First-principles data

Task: estimate the r2SCAN result for interstitial H near the interface of SiO2 on Si0.75Ge0.25(001) strained to Si (1.9 Å into the amorphous SiO2 from interface 2, bonded to 1 O at charge +1, bonded to 1 Si at charge -1) (remark: one site in one model; a lower state of another sort isn't counted; its depth differs with its charge; the same calculation in HSE06 missed its lab check).
Answer: ε(+1/-1) − E_VBM, Si0.75Ge0.25 0.32 eV